Task: estimate the EAM (force field) result for Co5Al3 (P3m1) (on the lattice of Cu5Al3).
Answer: G_VRH 36.70 GPa, E_Hill 97.08 GPa, elastic stiffness coefficient c11 147.6 GPa, elastic stiffness coefficient c12 78.55 GPa, elastic stiffness coefficient c13 59.97 GPa and elastic stiffness coefficient c33 133.6 GPa

Task: estimate the PET-OMat-S (machine-learned potential) result for γ-molybdenum monocarbide.
Answer: G_VRH 228.4 GPa, E_Hill 562.0 GPa, elastic stiffness coefficient c11 617.1 GPa, elastic stiffness coefficient c12 190.7 GPa, elastic stiffness coefficient c13 171.2 GPa and elastic stiffness coefficient c33 849.7 GPa

Task: estimate the MACE-MPA-0 (machine-learned potential) result for FePt4AgGa2 (P4/mmm) (remark: not the ground state).
Answer: G_VRH 42.91 GPa, E_Hill 118.7 GPa, elastic stiffness coefficient c11 201.5 GPa, elastic stiffness coefficient c12 156.7 GPa, elastic stiffness coefficient c13 145.5 GPa and elastic stiffness coefficient c33 217.0 GPa

Task: estimate the PET-OMat-S (machine-learned potential) result for rock salt potassium hydride.
Answer: G_VRH 10.41 GPa, E_Hill 24.79 GPa, elastic stiffness coefficient c11 28.06 GPa, elastic stiffness coefficient c12 6.05 GPa, elastic stiffness coefficient c44 10.02 GPa and νH 0.191